| Formula | Symmetry | Case | Method | Result |
|---|---|---|---|---|
| monoclinic RhTeS₂ | C2/m, No. 12 | +2.4% biaxial strain in the (001) plane | r²SCAN | electronic density of states near the Fermi level (within about 0.2 eV) 0.322 states/eV per atom; mean Fermi speed 5.664 10⁵ m/s; strain energy E_s 13.13 meV/atom; mean in-plane stress σ_∥ (positive = tensile) 3.948 GPa |
| triclinic Ga₄AlInN₂As₄ | P1, No. 1 | - | r²SCAN | electronic density of states near the Fermi level (within about 0.4 eV) 0.035 states/eV per atom; highest Γ-point phonon frequency of the simulation cell 653.0 cm⁻¹; enthalpy of mixing ΔH_mix from the Cm end members Ga₂AlNAs₂ and Ga₂InNAs₂ 6.552 meV/atom |